Calculated properties

Calculations on the reaction CH3C(C)CHC(C)CH3* → CH3C(C)CH* + CH3CC* on Ru(0001) precovered with 9.8 O per nm² (1.02 nm² cell) with r2SCAN+rVV10//rev-vdW-DF2 (remark: not checked against measurements) yield a Δ_rE for separately adsorbed species of 0.98 eV.
Calculations on the reaction CH3OH* + F* → CH3O* + HF* on Mo(110) precovered with 10.7 F per nm² (1.12 nm² cell) with r2SCAN+rVV10//rev-vdW-DF2 (remark: not checked against measurements; the layer rearranges into a lower form than its reference; the layer rearranges into a higher form than its reference, and a lower one may exist; an adsorbed state may be short-lived; the layer has a lower arrangement that the search missed) yield a Δ_rE for separately adsorbed species of 0.11 eV.
Calculations on the step Cu(CH3)* + H* ⟶ CH4* + Cu* on the Cu(111) slab with rev-vdW-DF2 (remark: this method puts whole depositions too far uphill) yield a Δ_rE for separately adsorbed species of -0.57 eV.
With rev-vdW-DF2//r2SCAN+rVV10, we obtain for the reaction O-H* + O-Hf(C5H5)(NMe2)2* → (O)2Hf(C5H5)(NMe2)* + HNMe2 (later ligand exchange; following O-H* + HfCp(NMe2)3 → O-Hf(C5H5)(NMe2)2* + HNMe2; the grafted Hf is bonded to one O and one OH of the surface) on hydroxylated (0001) slab of hexagonal La2O3 bearing 10.0 OH per square nanometer of surface (cell cross-section 1.20 nm² parallel to the surface) (remark: not checked against measurements) a reaction energy with products at infinite separation of 0.33 eV, a reaction energy to the separated products at the best site found of 0.25 eV, an energy change of reaction up to the adsorbed products of -0.19 eV and an energy required to desorb the gaseous product of 0.52 eV.
With HSE06-D3(BJ)//r2SCAN+rVV10, we obtain for the etch step (*Ge)2(*GeH)SiH + H(g) → (*Ge)(*GeH)SiH2 + *Ge• (H• breaking the Si-Ge back bond, from the Si side; Ge in place of three of the site's Si neighbours) on Si(100)-(2×1), with one H on each dimer atom (1.18 nm² cell) (remark: not checked against measurements) a reaction energy referenced to the separated reactants of -1.07 eV.
With RPBE//rev-vdW-DF2, we obtain for the decomposition of the NH adsorbate to H and N adatoms on rhodium (111) (remark: not checked against measurements) a Δ_rE for separately adsorbed species of 0.13 eV.
Calculations on the elementary step Al(iPr-MeAMD)(CH3)* → Al(CH3)* + iPr-MeAMD* over NiAl(110) with mixed Al/Ni termination (iPr-amd: N,N'-diisopropylacetamidinate) with r2SCAN+rVV10//rev-vdW-DF2 (remark: this method puts whole depositions too far uphill) yield a Δ_rE for separately adsorbed species of 0.40 eV.
With r2SCAN+rVV10, we obtain for the reaction [C2H3O2]* + Ru(tmm)(CO)3 → [C2H3O2]Ru(tmm)(CO)2* + CO (Ru(tmm)(CO)3 = tricarbonyl(trimethylenemethane)ruthenium) at a full inhibitor layer of acetic acid (bound by AcOH + OH* → C2H3O2* + H2O; 4.1 per nm²) on amorphous MoO3 with 4.1 OH/nm² (model of the native oxide on Mo) (cell footprint 1.46 nm²) (remark: not checked against measurements; a structure isn't fully relaxed; one patch of a glass that a learned potential made; the reference layer relaxed to a lower form) an adsorbed-product state energy with respect to the isolated reactants of 0.74 eV and an overall reaction energy, separated reactants to separated products of 0.93 eV.
Calculations on the etch step (*O)2Si(CH3)2 + H2O(g) → (*O)Si(CH3)2(OH) + *OH (H2O breaking the Si-O back bond) on amorphous SiO2 with 4.1 × 10¹⁴ Si-CH3 groups/cm² (Si site with initial bond lengths Si-O 1.64, 1.65 Å and Si-C 1.84, 1.85 Å, breaking the 1.64 Å bond, 1.45 nm² cell) with HSE06-D3(BJ)//r2SCAN+rVV10 with a ωB97M-V cluster correction (remark: not checked against measurements; may include the release of crowding strain; one patch of a glass that a learned potential made; one site of one small amorphous model) yield a ΔE_rxn from isolated reactants to product of -0.32 eV.
With optB88-vdW//rev-vdW-DF2, we obtain for splitting of CH2C(O)CHC(CH2)O* into co-products CH2C(O)CHCO* and CH2* on the (111) face of nickel (remark: not checked against measurements) a Δ_rE for separately adsorbed species of 0.49 eV.
Calculations on CCCC* dissociation to 2 C2* on CsCl-type RuSi(110) with Ru/Si termination with rev-vdW-DF2 (remark: not checked against measurements; the surface itself rearranges) yield a Δ_rE for separately adsorbed species of 0.33 eV.
Calculations on the decomposition SiHF* → SiF* + H* over Si-terminated IrSi(011), indexed with b < a < c with RPBE//rev-vdW-DF2 (remark: not checked against measurements) yield a Δ_rE for separately adsorbed species of -0.01 eV.